Computed values

According to r2SCAN, an O atom (bonded to 1 In, 1 Ga and 2 Zn; 3.19 Å from the defect) at an O vacancy holding one H (charge -1; as H on metal; the missing O was bonded to 2 In and 1 Zn; nearest metals In at 2.0 Å, In at 2.1 Å, Zn at 2.4 Å, Ga at 2.8 Å and Ga at 2.9 Å) in am-InGaZnO4 (remark: such values missed their lab check; a learned potential made the glass; metals trap two of the electrons, and in HSE06 such forms are almost never as stable as charge +1) has a ¹⁷O quadrupole coupling C_Q (eQV_zz/h) of -2.76 MHz and an asymmetry parameter η of the electric field gradient tensor of 0.60.